DFT results

WC (P-6m2), WC-type structure, in biaxial tension in (10-10), equal strains in the plane, free along its normal
functional: GGA-PBEsol
true stress averaged over the two in-plane directions at ε_biax = 0.8%: 7.12 GPa
true stress averaged over the two in-plane directions at ε_biax = 2%: 17.1 GPa
true stress averaged over the two in-plane directions at ε_biax = 4%: 31.6 GPa
true stress averaged over the two in-plane directions at ε_biax = 6%: 43.7 GPa
true stress averaged over the two in-plane directions at ε_biax = 8%: 53.5 GPa
true stress averaged over the two in-plane directions at ε_biax = 10%: 60.9 GPa

ruthenium monosilicide (Pm-3m, cubic), in biaxial tension in (111), equal strains in the plane, free along its normal
functional: r²SCAN
remark: past the first instability in r2SCAN
true stress averaged over the two in-plane directions at ε_biax = 6%: 19.2 GPa
true stress averaged over the two in-plane directions at ε_biax = 8%: 24.4 GPa
true stress averaged over the two in-plane directions at ε_biax = 10%: 28.5 GPa
true stress averaged over the two in-plane directions at ε_biax = 12%: 31.6 GPa
true stress averaged over the two in-plane directions at ε_biax = 14%: 33.8 GPa
true stress averaged over the two in-plane directions at ε_biax = 16%: 35.2 GPa